DFT results

| Crystal | Symmetry | Case | Functional | Remark | ΔE_sub [eV] |
|---|---|---|---|---|---|
| Be2CuGaTe4 | I-42m | In substituting for Ga, 1 in 4 | PET-MAD-S 1.6 (machine-learned potential) | - | 0.06 |
| rhombohedral In2CrAlO6 | R3 | substitutional Hg impurity at the Al site (Hg(Al)), 1 in 4 | vdW-DF2 | doubtful: it includes the strain energy of another functional's geometry | 8.73 |
| hexagonal Ta3AsP2 | P-6m2 | substitutional Bi impurity at the P site (Bi(P)), 1 in 8 | SOGGA | - | 4.29 |
| BaSc2S3 | P-3m1 | In substituting for Sc, 1 in 8 | MACE-MPA-0 (machine-learned potential) | - | 3.34 |
| triclinic Sc6As2Te3Se | P-1 | substitutional I impurity at the Te site (I(Te)) (site 1 of 2), 1 in 9 | BEEF-vdW | doubtful: it includes the strain energy of another functional's geometry | 0.66 |
| KNa2VO4 | I-42m | Hg substituting for Na, 1 in 8 | r2SCAN+D3(BJ)-ATM | - | 3.87 |
| tetragonal TaFe2Al | P4/mmm | substitutional Zn impurity at the Al site (Zn(Al)), 1 in 8 | HSE06 hybrid DFT | doubtful: it includes the strain energy of another functional's geometry | 2.00 |
| cubic ScAuCuGa | F-43m | substitutional Ag impurity at the Cu site (Ag(Cu)), 1 in 8 | vdW-DF2 | - | 0.11 |
| Sn2Pt2S5Se3 | Pm | P substituting for S (site 2 of 5), 1 in 10 | HSE06+D3(BJ) | doubtful: the cell isn't fully relaxed | 1.80 |
| monoclinic SrLa2InN | P2/m | substitutional Fe impurity at the In site (Fe(In)), 1 in 6 | r2SCAN meta-GGA | - | 3.64 |
| Cu2CdSiS3Se | Cm | As substituting for S (site 1 of 2), 1 in 12 | r2SCAN meta-GGA | - | 1.78 |
| tetragonal Be2SnSiAs4 | I-4 | substitutional Cu impurity at the Be site (Cu(Be)) (site 2 of 2), 1 in 10 | PBEsol+D3(BJ) | doubtful: it includes the strain energy of another functional's geometry | 1.08 |
| CaH2PbO2Br2 | Cm | Te substituting for Br (site 2 of 2), 1 in 8 | DFT (PBEsol) | - | 2.92 |
| monoclinic AgInSe2O8 | C2/m | substitutional N impurity at the O site (N(O)) (site 2 of 3), 1 in 32 | r2SCAN+D3(BJ) | doubtful: it includes the strain energy of another functional's geometry | 4.45 |
| SrNiSi2 | R-3m | As substituting for Si, 1 in 16 | r2SCAN meta-GGA | - | -0.12 |
| HfPt2S3Se3 | - | substitutional N impurity at the S site (N(S)) (site 2 of 3) in a sheet, 1 in 9 | PET-OMat-S (machine-learned potential) | - | 2.98 |
| rhombohedral CaB2GeO6 | R-3 | substitutional Cr impurity at the Ge site (Cr(Ge)), 1 in 4 | DFT (PBEsol) | - | 0.15 |
| monoclinic Rb2ZnAsH | P21/m | substitutional Al impurity at the Zn site (Al(Zn)), 1 in 6 | r2SCAN+D3(BJ)-ATM | - | 0.54 |
| cubic ZrV2O7 | Pa-3 | substitutional Br impurity at the O site (Br(O)) (next to 1 V), 1 in 28 | r2SCAN+D3(BJ)-ATM | doubtful: it includes the strain energy of another functional's geometry | 2.53 |
| Mn5NiS8 | I-4m2 | Ti substituting for Mn (6-fold site), 1 in 10 | optB88-vdW | doubtful: it includes the strain energy of another functional's geometry | -2.02 |
| trigonal Au7Cu2 | P-31m | substitutional Pd impurity at the Au site (Pd(Au)) (next to 6 Au and 6 Cu), 1 in 21 | r2SCAN+SOC | doubtful: it includes the strain energy of another functional's geometry | -0.42 |
| cubic V6WGe | Pm-3 | substitutional Mo impurity at the W site (Mo(W)), 1 in 4 | DFT (PBEsol) | - | -0.02 |
| tetragonal Ti4Ga5Sn | P4/m | substitutional Ge impurity at the Ga site (Ge(Ga)) (next to 5 Ga, 1 Sn and 6 Ti), 1 in 15 | r2SCAN meta-GGA | - | 0.19 |
| rhombohedral Y2PTe | R3m | substitutional Zr impurity at the Y site (Zr(Y)) (3-fold site), 1 in 14 | PET-MAD-S 1.6 (machine-learned potential) | - | 1.09 |